Compound  Space group  Theory  Elastic constant C44 [GPa]  Poisson's ratio (Hill average)  Longitudinal speed of sound in a polycrystal [km/s]  Transverse speed of sound in a polycrystal [km/s]  Elastic Debye temperature [K]
hexagonal YIr3Al2  P6/mmm  PET-OMat-S (machine-learned potential)  81.56  0.288  4.958  2.707  348.5